[Ce(NO3)(OH)(H2O)6]²⁺(aq), distorted capped square antiprismatic, singlet, ligand bound by 2 O; ligand, in any protonation state: nitrate
functional: B3LYP-D4/C-PCM with no outer waters
distance from Ce to the nearest O donor atom of the ligand: 2.561 Å
longest Ce–O bond to the ligand: 2.573 Å
bond length R(Ce–OH): 2.047 Å
shortest Ce–O(water) distance: 2.485 Å
largest Ce–Ow bond distance: 2.555 Å